Computed values

* FeTa<sub>4</sub>Ge<sub>3</sub> (space group I4/mcm): r2SCAN net magnetization 0.26 T, degree of spin polarisation at the Fermi energy -17 %
* Zn<sub>4</sub>Ti<sub>3</sub> (space group R-3): r2SCAN ΔH<sub>f</sub> -0.19 eV atom⁻¹
* B<sub>2</sub>F<sub>4</sub> (space group P2<sub>1</sub>/c): r2SCAN+rVV10 average partial charge on boron by Bader partitioning 1.68 e, average partial charge on fluorine by Bader partitioning -0.84 e
* alpha-AlLiSiO<sub>4</sub> (space group R3): r2SCAN energy above the convex hull 0.0 meV per atom, crystal binding energy relative to isolated atoms 6.07 eV atom⁻¹, mass per unit volume 2.67 g/cc; vs lab value: AlLiSiO4 (eucryptite): density = 2.67 g/cm³ (specific gravity)